DFT results

- alpha-magnesium pyrovanadate in P2₁/c, no. 14: HSE06 computed band-gap energy 4.78 eV
- Cu2Al2SeS3 in C2: DD-r²SCANH with spin-orbit coupling computed band-gap energy 3.20 eV
- monoclinic Ti₅PdSi₁₂O₃₆ in C2, no. 5: r²SCANh computed band-gap energy 3.24 eV
- rhombohedral GeSbS₃ in R3̄, no. 148: HSE06 computed band-gap energy 1.80 eV